First-principles data

Cu3As (P6_322) was studied in LDA, where its density of states within about 0.2 eV of the Fermi level equals 0.406 states/eV per atom. cubic antiperovskite Ca3AuN was studied in HSE12s, where its density of states within about 0.2 eV of the Fermi level equals 0.459 states/eV per atom.